Calculated properties

* zinc-blende ZnS, arsenic interstitial (Asᵢ): HSE06 d_NN(As–S) at q = +1 2.28 Å, d_NN(As–S) at q = 0 2.17 Å, d_NN(As–S) at q = -1 2.21 Å